InAl3As4 (P-43m, cubic), Cr-for-Al substitution, an ordered alloy, with the pure elements as reservoirs | HSE (remark: a hybrid suits this metal reservoir poorly; not checked against measurements) | formation energy with Fermi level in mid gap: 1.53 eV | most stable charge with Fermi level in mid gap: -1 e | formation energy with Fermi level at valence band top (charge +1): 1.57 eV | formation energy with Fermi level at valence band top (charge 0): 1.65 eV | formation energy with Fermi level at valence band top (charge -1): 2.60 eV | formation energy with Fermi level at valence band top (charge -2): 4.62 eV
Ge4SeS3 (P-1, triclinic), Li-for-Ge substitution, an ordered alloy, on the 2i site with 3 S neighbours at a mean 2.44 Å, with the pure elements as reservoirs | HSE (remark: not checked against measurements) | formation energy with Fermi level in mid gap: -1.98 eV | most stable charge with Fermi level in mid gap: -1 e | formation energy with Fermi level at valence band top (charge -1): -1.16 eV
hexagonal cadmium(II) selenide, Li interstitial, with the pure elements as reservoirs | r2SCAN+rVV10 with HSE06 band edges (remark: a lower state may be missing; not checked against measurements) | formation energy with Fermi level in mid gap: -1.54 eV | most stable charge with Fermi level in mid gap: 1 e
GaAl7N8 (Cm, monoclinic), Ag interstitial, an ordered alloy, with the pure elements as reservoirs | HSE (remark: a lower state may be missing; not checked against measurements) | formation energy with Fermi level in mid gap: 7.57 eV | most stable charge with Fermi level in mid gap: 1 e | formation energy with Fermi level at valence band top (charge +2): 4.54 eV | formation energy with Fermi level at valence band top (charge +1): 4.95 eV | formation energy with Fermi level at valence band top (charge -1): 13.84 eV
2H-MoTe2 (P63/mmc), interstitial H, with the pure elements as reservoirs | rev-vdW-DF2 with HSE06 band edges (remark: not checked against measurements) | formation energy with Fermi level in mid gap: 0.28 eV | most stable charge with Fermi level in mid gap: 1 e
lead zirconate titanate 50/50 (Pb2ZrTiO6) (R3m, rhombohedral), As-for-O substitution, on the 9b site with 1 Zr + 1 Ti + 1 Pb neighbours at a mean 2.19 Å, with the pure elements as reservoirs | HSE (remark: not checked against measurements) | formation energy with Fermi level in mid gap: 5.47 eV | most stable charge with Fermi level in mid gap: 5 e | formation energy with Fermi level at valence band top (charge +5): -4.33 eV | formation energy with Fermi level at valence band top (charge +3): -0.03 eV | formation energy with Fermi level at valence band top (charge -1): 8.74 eV
rhombohedral diantimony tritelluride (R-3m, rhombohedral), Ir-for-Sb substitution, with the pure elements as reservoirs | HSE (remark: an unsure finite-size correction; a hybrid suits this metal reservoir poorly; not checked against measurements) | formation energy with Fermi level in mid gap: -0.28 eV | most stable charge with Fermi level in mid gap: 0.00 e | formation energy with Fermi level at valence band top (charge 0): -0.28 eV
rhombohedral Bi2Te3 (R-3m), interstitial N, with the pure elements as reservoirs | HSE (remark: a lower state may be missing; not checked against measurements) | formation energy with Fermi level in mid gap: 2.92 eV | most stable charge with Fermi level in mid gap: -1 e | formation energy with Fermi level at valence band top (charge 0): 3.25 eV | formation energy with Fermi level at valence band top (charge -1): 3.35 eV